Simulation summary

Q: What does vdW-DF2 give for HfCl4 on unpassivated, bare Re(0001) (adsorbed without dissociation, 0.95/nm²)?
A: The minimum Hf-Re distance between adsorbate Hf and surface Re is 2.84 Å.